triclinic Y6OsI10 in No. 2 by r2SCAN+rVV10 -> mh* along c 0.81 mₑ, effective mass of holes in a direction inclined at 24° to [110] 7.2 mₑ, effective mass of holes in a direction inclined at 9° to [1−10] 17 mₑ
trigonal HfSeS in No. 156 by r2SCAN+rVV10 -> valence-band hole effective mass within the ab plane 0.29 mₑ, mh* along c 2.5 mₑ
ZrTiO4 in P21/c by DFT (r2SCAN) -> effective mass of holes at 15° to the c-axis 2.0 mₑ, hole effective mass along [010] 2.4 mₑ, effective mass of holes at 15° to the bc-plane normal 2.9 mₑ
tetragonal RbLiZn2O3 in No. 136 by DFT (r2SCAN) -> valence-band hole effective mass within the ab plane 3.4 mₑ, mh* along c 5.2 mₑ
tetragonal Cu2InGaSe4 in No. 121 by DFT (r2SCAN) -> valence-band hole effective mass within the ab plane 0.62 mₑ, mh* along c 0.71 mₑ
siliceous ferrierite (SiO2) in No. 71 by DFT (r2SCAN) -> hole effective mass along [010] 2.5 mₑ, hole eff. mass (a direction) 3.4 mₑ, mh* along c 38 mₑ
tetragonal Rb2OsO2Cl4 in No. 139 by r2SCAN+rVV10 -> valence-band hole effective mass within the ab plane 1.6 mₑ
orthorhombic BaBeTh2N4 in No. 63 by DFT (r2SCAN) -> hole eff. mass (a direction) 0.94 mₑ, hole effective mass along [010] 2.8 mₑ, mh* along c 6.7 mₑ